We ran HSE06 on the Ga(Ge) defect in rutile GeO₂ (total spin moment of 1 μB in the 0 charge state and 0 μB in the -1 charge state) (remark: from an extrapolated curve; such barriers missed their lab check, and real ones can be far lower) and found that its activation barrier for capture of an electron at charge 0, Marcus model is 1.33 eV, its classical thermal barrier for hole capture from the 1D configuration-coordinate model, starting charge state -1 is 0.14 eV and its Marcus barrier for valence-band hole capture by the -1 charge state is 0.17 eV. When a thermal MoBr₄–SiH₄–H₂ ABC ALD cycle for MoSi₂ on the Mo/Si-terminated (110) face of tetragonal MoSi₂ (doses: 10 Pa for 2 s then 100 Pa for 10 s then 100 Pa for 10 s, with 5 s purges) is calculated with a mean-field microkinetic model on r2SCAN+rVV10//rev-vdW-DF2 (worse than guessing on published processes) (remark: this model missed its lab check; growth from the precursor alone may be false; self-limited growth; the outcome rests on a by-product's vapour pressure, which is very unsure), the net Mo growth per cycle at 400 °C is 9.9 atoms/nm² and the net Si growth per cycle at 400 °C is 20 atoms/nm².